Simulation summary

Compound & System & Theory & Remark & Result \\
\hline
Si-doped Σ5 (210)[001] symmetric tilt grain boundary in fcc Cu & substituted for Cu, areal solute concentration 7.0 atoms/nm² & r²SCAN + Landauer transport & this method missed its lab check on pure metals' clean boundaries; the solute changed the boundary's structure; may not be converged & specific resistance added to the clean boundary's 0.248 fΩ m²; specific resistance 0.389 fΩ m²; mean electron reflection probability 31.0 %; Landauer conductance per area 0.7976 ×10¹⁵ S/m² \\
Cl at the (10-11)[1-210] symmetric tilt grain boundary in hcp Ru & substituting for Ru, 1.52 solute atoms per nm² & r²SCAN + Landauer transport & this method missed its lab check on pure metals' clean boundaries; may not be converged & specific resistance added to the clean boundary's 0.172 fΩ m²; specific resistance 0.456 fΩ m²; mean electron reflection probability 42.6 %; Landauer conductance per area 0.9329 ×10¹⁵ S/m² \\
Ag substituting for Si at the (110) twin boundary in MnP-type NiSi & 1.47 solute atoms per nm² & PBEsol + Landauer transport & the same calculation in r2SCAN missed its lab check on pure metals' clean boundaries; may not be converged & specific resistance added to the clean boundary's 0.15 fΩ m²; specific resistance 1.30 fΩ m²; mean electron reflection probability 44.5 %; Landauer conductance per area 0.3426 ×10¹⁵ S/m² \\
interstitial O at the Σ9 (221)[1-10] symmetric tilt grain boundary in fluorite CoSi2 & solute coverage 0.79 atoms/nm² & PBEsol + Landauer transport & the same calculation in r2SCAN missed its lab check on pure metals' clean boundaries; may not be converged & specific resistance added to the clean boundary's -0.11 fΩ m²; specific resistance 1.79 fΩ m²; mean electron reflection probability 59.5 %; Landauer conductance per area 0.3323 ×10¹⁵ S/m² \\
chlorine at a Σ13 (431)[-111] symmetrical tilt grain boundary in body-centered cubic molybdenum & interstitial impurity, 3.95 impurity atoms per nm² & PBEsol + Landauer transport & the same calculation in r2SCAN missed its lab check on pure metals' clean boundaries; may not be converged & specific resistance added to the clean boundary's 0.281 fΩ m²; specific resistance 1.05 fΩ m²; mean electron reflection probability 56.3 %; Landauer conductance per area 0.5353 ×10¹⁵ S/m² \\
interstitially O-doped asymmetric Σ75 52.2° (3 -4 0)/(2 -11 10) GB of CsCl-type NiAl & rank 3 among 141 sites, lowest MLIP energy first, solute density 0.81 nm⁻² & LAK + Landauer transport & the same calculation in r2SCAN missed its lab check on pure metals' clean boundaries; may depend on the cell's size; may not be converged & specific resistance added to the clean boundary's 0.098 fΩ m²; specific resistance 0.876 fΩ m²; mean electron reflection probability (incident from the (3 -4 0) grain) 47.1 %; mean electron reflection probability (incident from the (2 -11 10) grain) 47.7 %; Landauer conductance per area 0.5412 ×10¹⁵ S/m² \\
S substituting for Si at the (113) twin boundary in C54 TiSi2 & 2.79 solute atoms per nm², with a the shortest axis and c the longest & r²SCAN + Landauer transport & this method missed its lab check on pure metals' clean boundaries; the solute changed the boundary's structure; may not be converged & specific resistance added to the clean boundary's 0.47 fΩ m²; specific resistance 2.14 fΩ m²; mean electron reflection probability 56.2 %; Landauer conductance per area 0.2626 ×10¹⁵ S/m² \\
asymmetric 35.4° Σ27 (1 -4 1)/(-11 -4 5) CSL boundary containing Al in place of Ru in CsCl-type RuAl & minimum-energy configuration among those tested, 1.77 antisite atoms/nm² & LAK + Landauer transport & the same calculation in r2SCAN missed its lab check on pure metals' clean boundaries; includes any change in the boundary's own structure & specific resistance added to the clean boundary's -0.086 fΩ m² \\